DFT results

Task: estimate the r2SCAN result for Ir_i in silicon (M_tot = 1 μ_B at q = 0, M_tot = 0 μ_B at q = -1) (remark: other motions may carry the capture; the carrier changes its orbital on the way; such barriers missed their lab check, and real ones can be far lower).
Answer: Marcus-theory energy barrier to hole capture, initial charge -1 0.11 eV

Q: What does r2SCAN give for Mo_i in monoclinic hafnia (spin state with total moment 2 μB for defect charge +2 and 1 μB for defect charge +1, metastable form of the defect at charge +1) (remark: such barriers missed their lab check, and real ones can be far lower)?
A: The Marcus barrier for electron capture in charge state +2 is 0.29 eV.

Q: What does HSE06 give for P_O in low quartz (silicon dioxide) (M_tot = 0 μ_B at q = +3, M_tot = 1 μ_B at q = +2) (remark: it has rearranged away from the named sites; one charge is never the lowest (negative U); a lower electronic state was found; an unsure charge correction; one vibration describes it poorly; such barriers missed their lab check, and real ones can be far lower)?
A: The Marcus barrier for electron capture in charge state +3 is 1.94 eV, the classical thermal barrier for hole capture from the 1D configuration-coordinate model, starting charge state +2 is 0.22 eV and the Marcus-theory energy barrier to hole capture, initial charge +2 is 0.12 eV.

Task: estimate the r2SCAN result for Rh_Ga in gallium(III) nitride (M_tot = 0 μ_B at q = +2, M_tot = 1 μ_B at q = +1) (remark: such barriers missed their lab check, and real ones can be far lower).
Answer: Marcus barrier for electron capture in charge state +2 0.83 eV, classical thermal barrier for hole capture from the 1D configuration-coordinate model, starting charge state +1 0.00 eV and Marcus-theory energy barrier to hole capture, initial charge +1 0.00 eV